Computed values

When an O atom (bonded to 3 Ga; 3.62 Å from the defect) at an O vacancy holding one H (charge +1; as H on metal; the missing O was bonded to 3 Ga; nearest metals Ga at 1.6 Å, Ga at 1.9 Å, Ga at 3.0 Å, Ga at 3.2 Å and Ga at 3.6 Å) in a-Ga-Zn-O (cation ratio Ga:Zn = 5:1) is calculated with HSE06 on r²SCAN geometries (remark: such values missed their lab check; a learned potential made the glass; includes a lasting rearrangement of the glass), the ¹⁷O QCC (C_Q) is 5.30 MHz.
We ran r²SCAN on r²SCAN+rVV10 geometries on a surface O atom (bonded to H and Zn, and to In of the adsorbate; accepting an H bond from O; 0.1 Å above the adsorbate-free surface's top heavy atom) beside the adsorbed product of the step O-H* + InMe3 → O-InMe2* + CH4 on hydroxylated wurtzite ZnO(10-10) bearing terminal OH, bridging OH and H2O at 3.0, 3.0 and 3.0 per nm² respectively (surface coverage 0.75 nm⁻²) (remark: the product may have lower forms) and found that its ground-state q_Bader(O) is -1.29 e and its final-state Bader charge of O, including the core-hole charge is -1.00 e.
When the etch step (*Si)Si(OH)3 + H2O(g) → *SiH + Si(OH)4(g) (H2O breaking the last Si-Si back bond; once the site has reacted with 2 H2O) on slab of Si(110) whose top-layer atoms are each capped with one H (in-plane cell area of 1.25 nm²) is calculated with HSE06-D3(BJ)//r²SCAN+rVV10 (remark: not checked against measurements), the reactant adsorption energy (negative if bound) is -0.47 eV.
When a Ga atom (bonded to 5 O; 3.36 Å from the defect) at interstitial H (charge -1; as H on metal; nearest metals In at 1.8 Å, In at 1.9 Å, Ga at 2.9 Å, Ga at 3.0 Å and Ga at 3.1 Å) in amorphous mixed oxide of indium, gallium and zinc in the atomic proportions 3:2:1 is calculated with r2SCAN meta-GGA (remark: not checked against measurements; a learned potential made the glass; usually not the lowest form at this charge; includes a lasting rearrangement of the glass; without the cell's charged background, about 0.2 eV higher per unit of positive charge; with the core hole its sign may differ), the initial-state Ga 1s binding energy relative to the average for gallium in the defect-free film is 0.07 eV and the initial-state gallium 1s core-electron binding energy minus that of the same atom without the defect is 0.09 eV.